Simulation summary

Q: What does HSE06 give for Zn substituting for Ga (5-fold site) in Ca2Pt4AgGa3 (space group P-4m2) (1 in 12)?
A: The DOS within ~0.4 eV of E_F is 0.298 states/eV per atom.

Task: estimate the r2SCAN result for a neutral Hg vacancy (site 2 of 3) in HgZnTe2 (space group P1) (24-atom cell, from the pure elements).
Answer: energy of formation 1.55 eV

Q: What does HSEsol give for N substituting for C (site 4 of 8) in Nb3Si5C8 (space group P3m1) (4.17% N) (remark: doubtful: the cell isn't fully relaxed)?
A: The DOS within ~0.4 eV of E_F is 0.275 states/eV per atom.

Task: estimate the PBEsol result for a (110) film of Ca4Al2N (about 8 Å thick (on the ordered crystal's own axes), with Mg for the outermost Ca).
Answer: mean nearest-neighbour distance 2.386 Å, distance between the outermost atomic planes 6.591 Å and shortest interatomic distance between a substituted site and the remainder of the film 2.027 Å

Q: What does PBEsol+DMFT give for the (1 0 0) tetragonal CrBaS2 surface (space group P4/nmm) (6.8 Å thick)?
A: The max. long-lived d moment (PM state) is 4.049 μ_B and the instantaneous d-shell moment (maximum over sites) is 4.170 μ_B.

Q: What does HSE06 give for a neutral H interstitial in CuCrO2 (space group C2/m) (32-atom cell) (remark: doubtful)?
A: The theoretical maximum gap around the Fermi energy is 1.409 eV.
Measurements on undoped CuCrO2 (R-3m) find a band gap of 3.2 eV.

Task: estimate the PBEsol result for neutral C in an interstitial position in orthorhombic Al9Co2Y3 (space group Immm) (cell size N_atoms = 28).
Answer: DOS within ~0.4 eV of E_F 0.363 states/eV per atom

Q: What does LDA give for a free-standing 2D crystal of rhombohedral InSb2Se (space group R3m) (number of layers: 2) (remark: doubtful)?
A: The vacuum work function is 5.39 eV.

Q: What does HISS give for Fe3Co2PtNi6 (space group P3m1) (remark: doubtful: the cell isn't fully relaxed)?
A: The DOS within ~0.4 eV of E_F is 0.379 states/eV per atom, the near-E_F spin polarization is -40.91 % and the highest spin moment of any atom is 3.465 μ_B.

Q: What does HSE06+D3(BJ) give for NbSeBr3 (space group P2/c)?
A: The theoretical maximum gap around the Fermi energy is 1.689 eV and the theoretical HOMO-LUMO gap is 1.689 eV.

Task: estimate the HSE06 result for the (1 0 0) monoclinic In3P2As surface (space group C2) (6.3 Å thick).
Answer: mean nearest-neighbour distance 2.550 Å, film thickness (nucleus to nucleus) 4.877 Å and closest atom–atom distance 2.513 Å

Q: What does PBEsol give for substitutional Al on the Si site (site 1 of 4) in rhombohedral ordered Sn0.1Si0.4Ge0.5 (space group R3m) (substituted fraction x = 1/16)?
A: The DOS within ~0.4 eV of E_F is 0.091 states/eV per atom.

Task: estimate the PBEsol result for the (0 0 1) orthorhombic NiCo surface (space group Pnma) (9.9 Å thick).
Answer: highest spin moment of any atom 1.978 μ_B

Q: What does HISS give for substitutional Se on the Ti site in orthorhombic BaTiO3 (barium titanate) (space group Amm2) (substituted fraction x = 1/6) (remark: doubtful: the cells may differ in a second way, such as a distortion that only some of them made, so their differences needn't come from the stated change)?
A: The theoretical maximum gap around the Fermi energy is 4.857 eV and the theoretical HOMO-LUMO gap is 4.857 eV.
Experimentally, undoped BaTiO3 (tetragonal, P4mm) has a band gap of 3.2 eV (approximate).

Task: estimate the HSE06 result for monoclinic BiNiLaBaO6 (space group Cm).
Answer: theoretical maximum gap around the Fermi energy 0.426 eV and theoretical HOMO-LUMO gap 0.426 eV

Task: estimate the HSE06 result for the (11-20) surface of NaBC (space group P63/mmc) (5.6 Å film).
Answer: EA 1.52 eV

Task: estimate the PET-MAD-S 1.6 (machine-learned potential) result for Cd4ZnSSe4 (space group R3m).
Answer: B_0 52 GPa

Q: What does TM give for the (10-10) hexagonal MgSr5 surface (space group P-62m) (18.2 Å thick)?
A: The vacuum work function is 2.59 eV.

Task: estimate the LDA result for the (0 1 0) orthorhombic NbAgCs2S4 surface (space group Fddd) (10.6 Å thick).
Answer: theoretical energy gap 1.48 eV

Q: What does rMS-RPBEl give for substitutional Si on the Ga site in hexagonal gallium(II) sulfide (substituted fraction x = 1/16)?
A: The theoretical maximum gap around the Fermi energy is 1.591 eV and the theoretical HOMO-LUMO gap is 0.000 eV.
When undoped GaS (P63/mmc) is measured, the band gap is 2.5 eV.

Task: estimate the HSE06+D3 result for WMoS3Te (space group Pm).
Answer: theoretical min. direct gap 1.790 eV

Q: What does r2SCAN give for orthorhombic CoFeSr2N4 (space group Cmc2_1)?
A: The cell volume per atom is 13.9 Å³ per atom.

Task: estimate the HSE06 result for the (1 1 0) monoclinic Pb2HgBr4 surface (space group C2/m) (8.4 Å thick).
Answer: ionization energy 6.37 eV

Q: What does PET-OMat-S (machine-learned potential) give for neutral antisite Pt on the La sublattice in monoclinic Pt8La2P (space group Cm) (relative to the pure elements, supercell of 33 atoms)?
A: The energy of formation is 5.27 eV.